Calculated properties

rev-vdW-DF2//r2SCAN+rVV10 gives the reaction HfCl4 → HfCl3* + Cl* at a full inhibitor layer of 3-hexyne (bound by hexyne + H* → C6H11*; 2.5 per nm²) on amorphous HfO₂ surface bearing 6.7 OH groups per nm² (surface cell area 1.19 nm²) (remark: not checked against measurements; includes a rearrangement of the surface; one patch of a glass that a learned potential made) a reaction energy (from the separated reactants to the adsorbed products) of -0.87 eV.
rev-vdW-DF2//r2SCAN+rVV10 gives the reaction [C6H5S]* + MoCl5 → Cl* + [C6H5S]MoCl4 at a full inhibitor layer of benzenethiol (bound by PhSH + OH* → C6H5S* + H2O; 2.7 per nm²), less one molecule per cell, on amorphous Al₂O₃ surface bearing 7.2 OH groups per nm² (surface cell area 1.11 nm²) (remark: not checked against measurements; one patch of a glass that a learned potential made; the slab has a lower form) a reaction energy (from the separated reactants to the adsorbed products) of -1.45 eV and a reaction energy (from the separated reactants to the separated products) of -0.71 eV.
RPBE//rev-vdW-DF2 predicts that the reaction of adsorbed MoCl₂ with adsorbed H to form adsorbed MoCl and adsorbed HCl on the Si-terminated (110) facet of Mo₃Si (remark: this method puts whole depositions too far uphill) has a reaction energy (each species adsorbed separately) of 0.68 eV.
rev-vdW-DF2//r2SCAN+rVV10 gives the etch step *WOCl2 + *Cl → WOCl3(g) (the W is an adatom, and takes Cl from the terrace) on W(110) with 3.5 Cl per nm² on its terrace (1.13 nm² cell) (remark: not checked against measurements; the product is barely a minimum) a reaction energy (to the adsorbed products, before desorption) of 0.54 eV.